Computed values

MACE-MPA-0 (machine-learned potential) run on In2AuNiPd (P3m1, no. 156) finished: bulk modulus B = 90 GPa
DFT-r2SCAN run on (10-10)-oriented CoKCl3 surface (P6_3/mmc, no. 194), d_slab = 5.9 Å finished: ionization energy = 5.40 eV
vdW-DF2 run on La3AuGa3Ge2 (P-62m), (10-10) surface, 6.3 Å film finished: average DOS within approximately ±0.2 eV of the Fermi level = 0.407 states/eV per atom
DFT-PBEsol run on (001)-oriented cobalt tellurite surface (Pnma, no. 62), d_slab = 7.9 Å (remark: not the ground state) finished: γ_surf = 0.61 J/m2